Simulation summary

| Formula | Symmetry | Case | Functional | Remark | Result |
|---|---|---|---|---|---|
| InAlPAs | Pmn21 | (100) surface, 4.1 Å film | PBEsol | - | electron affinity 3.8 eV |
| AuSnSb | #156 | neutral antisite Sn on the Au sublattice (Sn_Au), 27-atom cell, from the pure elements | HSE06 | doubtful: it includes the strain energy of another functional's geometry | formation energy 0.5 eV |